Calculated properties

Q: What does r2SCAN+rVV10 give for the etch step *Hf + *OH + HI(g) → *Hf-I + H2O(g) (HI turning OH into H2O) on hydroxylated monoclinic HfO2(001), with 7.6 bridging OH per nm² (1.06 nm² cell) (remark: not checked against measurements; a barrierless path may exist)?
A: The forward activation barrier starting from the adsorbed reactant is 0.12 eV, the ΔETS (relative to the separated reactants) is -0.36 eV, the Ea,rev (from the adsorbed products) is 0.62 eV and the overall barrier height with desorption, max(Ej − Ei) for state j after state i is 1.27 eV.

Task: estimate the r2SCAN+rVV10 result for the reaction Si-H* + Hf(NMe2)4 → Si-NMe2* + HfH(NMe2)3 (Hf(NMe2)4 = tetrakis(dimethylamido)hafnium) on 4H-SiC(0001), with one H on each top Si atom (0.98 nm² cell) (remark: this method missed its lab check on barriers; on the hexagonally stacked one of this polytype's two terraces).
Answer: ETS − EIS, with the adsorbed state as initial state (IS) 2.00 eV and saddle-point energy relative to the isolated reactants 1.41 eV

Q: What does HSE06-D3(BJ)//r2SCAN+rVV10 with a ωB97M-V cluster correction give for the etch step (*O)SiF3 + PF5(g) → *OPF4 + SiF4(g) (PF5 breaking the last Si-O back bond; once the site has reacted with 1 HF) on hydroxylated α-quartz SiO2(0001) (9.7 geminal silanols/nm²) (in-plane cell area of 1.44 nm²) (remark: r2SCAN+rVV10 missed its lab check on barriers; the saddle covers only part of the step)?
A: The E(TS) − E(adsorbed reactants) is 3.07 eV and the ΔETS vs. isolated reactants is 2.81 eV.

Task: estimate the rev-vdW-DF2//r2SCAN+rVV10 result for the reaction Mo(CO)5* + H2 → Mo(CO)4(H2)* + CO on β-Si3N4(0001) with 6.0 OH and 6.0 NH per nm², carrying the product of Mo(CO)6 → Mo(CO)5* + CO (1.50 nm² cell) (remark: not checked against measurements; the ligand could probably leave far faster unaided; the slab has a lower form).
Answer: ETS − EIS, with the adsorbed state as initial state (IS) 1.27 eV and saddle-point energy relative to the isolated reactants 1.19 eV

Task: estimate the rev-vdW-DF2//r2SCAN+rVV10 result for the reaction N-H* + InMe3 → N-InMe2* + CH4 (first ligand exchange) on Si(100)-(2×1):NH2,H with one NH2 and one H per dimer and the NH2 groups aligned along one side of the row (surface supercell of 1.18 nm²) (remark: r2SCAN+rVV10 missed its lab check on barriers).
Answer: surface reaction barrier from the adsorbed reactant, E_act 0.97 eV, energy of the transition state above the separated reactants 0.13 eV and activation energy of the reverse reaction starting from the adsorbed products 1.64 eV

Task: estimate the rev-vdW-DF2//r2SCAN+rVV10 result for the reaction [C6H6N]* + Ru(EtCp)2 → EtCp* + [C6H6N]Ru(EtCp)* (Ru(EtCp)2 = bis(ethylcyclopentadienyl)ruthenium) at a full inhibitor layer of aniline (bound by aniline → C6H6N* + ½ H2; 4.5 per nm²), less one molecule per cell, on bare (100) face of TiN (supercell area of 1.78 nm²) (remark: not checked against measurements; a lower path may exist; from a constrained structure, not a true saddle; its electronic state is in doubt).
Answer: ETS − EIS, with the adsorbed state as initial state (IS) 5.22 eV

Q: What does rev-vdW-DF2//r2SCAN+rVV10 give for the ligand transfer F* + Hacac → acac* + HF, which hands acac to a top Zr atom (originally bonded to 5 F and 3 O) on fluorinated monoclinic ZrO2(-111), with 18.0 F per nm² (1.33 nm² cell) (remark: r2SCAN+rVV10 missed its lab check on barriers; the barrier may be largely the molecule's release from another site; the starting site has a lower form; the surface is metastable, as it has a lower form)?
A: The forward activation barrier starting from the adsorbed reactant is 1.10 eV and the ΔETS (relative to the separated reactants) is 0.02 eV.

Q: What does HSE06-D3(BJ)//r2SCAN+rVV10 give for the reaction SiHCl2* → SiCl2* + H* (decomposition of an adsorbed fragment; the group's H moves to a surface Si atom that is three or more bonds from its site, and its Si atom bonds to a surface Ge atom that is two bonds from its site) at the two atoms of one dimer (Si-SiHCl2 and Si-H) on otherwise bare Si0.5Ge0.5(001)-2×1 surface, biaxially strained by −2.0% to match the in-plane lattice of Si (surface supercell of 2.36 nm²) (remark: r2SCAN+rVV10 missed its lab check on barriers; a lower path may exist; one random arrangement of the alloy; the reference surface relaxed to a lower form)?
A: The E_act is 1.94 eV and the barrier for the reverse reaction is 2.37 eV.

Q: What does optB88-vdW//r2SCAN+rVV10 give for the reaction O-H* + HfCp2Me2 → O-Hf(C5H5)Me2* + CpH (HfCp2Me2 = bis(cyclopentadienyl)dimethylhafnium) on a-Ta2O5 slab with 4.7 surface OH per nm² (supercell area of 1.27 nm²) (remark: r2SCAN+rVV10 missed its lab check on barriers; one patch of a glass that a learned potential made; the slab has a lower form)?
A: The ETS − EIS, with the adsorbed state as initial state (IS) is 1.39 eV and the saddle-point energy relative to the isolated reactants is -0.10 eV.

Q: What does optB88-vdW//r2SCAN+rVV10 give for the reaction O-H* + Mo(PhEt)2 → O-Mo(PhEt)(PhEt·H)* (Mo(PhEt)2 = bis(ethylbenzene)molybdenum) at a full inhibitor layer of bis(dimethylamino)dimethylsilane (bound by SiMe2(NMe2)2 + H* → SiC4H12N* + C2H7N; 1.8 per nm²) on a-Al2O3 slab with 7.2 surface OH per nm² (supercell area of 1.11 nm²) (remark: not checked against measurements; a spectator ligand has slipped on or left its metal; an unconfirmed saddle; crowded by its periodic images; one patch of a glass that a learned potential made; the slab has a lower form)?
A: The ETS − EIS, with the adsorbed state as initial state (IS) is 3.15 eV.

Q: What does optB88-vdW//r2SCAN+rVV10 give for the reaction aniline → C6H6N* + H* (by C-H scission) on bare Cu(110) surface (supercell area of 1.08 nm²) (remark: r2SCAN+rVV10 missed its lab check on barriers)?
A: The ETS − EIS, with the adsorbed state as initial state (IS) is 1.35 eV and the saddle-point energy relative to the isolated reactants is 0.12 eV.

Q: What does r2SCAN+rVV10 give for the reaction Si2H6(g) → Si2H5* + H* (dissociative adsorption; Si2H5 goes to the Ge rest atom and H to the Ge adatom) at an adatom and the nearest rest atom (bare Ge and bare Ge) on clean Ge(111)-2x2, adatom model (surface supercell of 1.66 nm²) (remark: this method missed its lab check on barriers; a lower path may exist)?
A: The surface reaction barrier from the adsorbed reactant, E_act is 0.75 eV, the energy of the transition state above the separated reactants is 0.39 eV, the barrier for the reverse reaction is 1.45 eV and the overall barrier height, largest energy difference between any state and a later, higher one is 0.75 eV.

Task: estimate the RPBE//r2SCAN+rVV10 result for the reaction SiH2Cl* → SiH2* + Cl* (decomposition of an adsorbed fragment; the group's Cl moves to a surface Si atom that is three or more bonds from its site, and its Si atom bonds to a surface Si atom that is two bonds from its site) at the two atoms of one dimer (Si-SiH2Cl and Si-Cl) on otherwise adsorbate-free Si(001) 2×1 surface with one P atom in the subsurface directly under the adsorption site (surface supercell of 2.36 nm²) (remark: r2SCAN+rVV10 missed its lab check on barriers; a state with two lone dangling bonds may have a lower, spin-polarized form).
Answer: E_act 0.65 eV

Task: estimate the rev-vdW-DF2//r2SCAN+rVV10 result for the reaction AcOH → OAc* + H* (by O-H scission; AcOH = acetic acid) on bare W(110) surface (supercell area of 1.13 nm²) (remark: r2SCAN+rVV10 missed its lab check on barriers; the adsorbed molecule has a nearly broken bond).
Answer: ETS − EIS, with the adsorbed state as initial state (IS) 0.86 eV

Task: estimate the optB88-vdW//r2SCAN+rVV10 result for the reaction Mo(NtBu)2(NMe2)2 → Mo(NtBu)2(NMe2)* + NMe2* (with further changes of bonds; Mo(NtBu)2(NMe2)2 = bis(tert-butylimido)bis(dimethylamido)molybdenum) on Cu2O(100) model of the Cu native oxide, with 5.6 bridging OH sites per nm² (supercell area of 1.43 nm²) (remark: r2SCAN+rVV10 missed its lab check on barriers; a lower path may exist).
Answer: ETS − EIS, with the adsorbed state as initial state (IS) 1.07 eV and saddle-point energy relative to the isolated reactants -0.32 eV

Q: What does r2SCAN+rVV10 give for the reaction NH3 → NH2* + H* on bare Ru(0001) (1.01 nm² cell) (remark: this method missed its lab check on barriers)?
A: The ETS − EIS, with the adsorbed state as initial state (IS) is 1.23 eV and the saddle-point energy relative to the isolated reactants is -0.06 eV.